Hf3TiSe7Te in P3m1 was studied in hybrid DFT (HSE06) (remark: doubtful: it includes the strain energy of another functional's geometry), where its formation energy equals -1.42 eV/atom.
InPtMnTi in F-43m was studied in DFT (r2SCAN) (remark: doubtful), where its formation energy equals -0.46 eV/atom.
Within optB88-vdW, RhSnTe in P21/c (remark: doubtful: it includes the strain energy of another functional's geometry) is found to have a formation energy of -0.37 eV/atom.
Within AM05, Au2BeSiTe4 in I-42m is found to have a formation energy of -0.02 eV/atom.
Within hybrid DFT (HSE06), MoTiSeTe3 in P-6m2 (remark: doubtful: it includes the strain energy of another functional's geometry) is found to have a formation energy of -0.62 eV/atom.
Within PET-OMat-S (machine-learned potential), GaCu6Sb in Pmm2 is found to have a formation energy of 0.00 eV/atom.
SnCuPtSc in F-43m was studied in DFT (r2SCAN), where its formation energy equals -0.71 eV/atom.
NiMnN2 in I-42d was studied in DFT (PBEsol), where its formation energy equals -0.23 eV/atom.
Within DFT (PBEsol), AuCu4 in I4/mmm is found to have a formation energy of 0.01 eV/atom.
PdNiTl2Cs2Se4 in Pmm2 was studied in DFT (r2SCAN), where its formation energy equals -0.69 eV/atom.
VHf2S5Te in P3m1 was studied in rVV10, where its formation energy equals -1.23 eV/atom.
Within DFT (r2SCAN), Al8Ru2Ni3Rh3 in P4mm is found to have a formation energy of -0.90 eV/atom.
Within DFT (LDA), SnNb4C3 in P6_3/mmc (remark: doubtful: it includes the strain energy of another functional's geometry) is found to have a formation energy of -0.61 eV/atom.
Within DFT (PBEsol), Nb2Hf3C3N2 in I4/mmm is found to have a formation energy of -1.23 eV/atom.
AuCuK2C4 in P4/mmm was studied in DFT (PBEsol), where its formation energy equals 0.32 eV/atom.
Al5N3As2 in R3m was studied in DFT (r2SCAN), where its formation energy equals -0.81 eV/atom.
CdPbSe2 in P3m1 was studied in TM (remark: doubtful: it includes the strain energy of another functional's geometry), where its formation energy equals -0.39 eV/atom.
RuTiAs in P-62m was studied in DFT (r2SCAN), where its formation energy equals -0.78 eV/atom.
Within DFT (PBEsol), CdZn2O3 in Cmc2_1 is found to have a formation energy of -1.32 eV/atom.
InNiCuMg in F-43m was studied in DFT (r2SCAN), where its formation energy equals -0.15 eV/atom.
Within DFT (r2SCAN), In3K2 in I4/mmm is found to have a formation energy of -0.27 eV/atom.
Within vdW-DF2, Zn2MgCl6 in C2/m (remark: doubtful: it includes the strain energy of another functional's geometry) is found to have a formation energy of -1.66 eV/atom.
Within RPA@r2SCAN, InTe in Pm-3m is found to have a formation energy of -0.12 eV/atom. In the lab, InTe (I4/mcm) shows a formation enthalpy of -17.2 kcal/mol (298 K).
Zr5HfO6 in P-62m was studied in r2SCAN+D3(BJ), where its formation energy equals -2.95 eV/atom.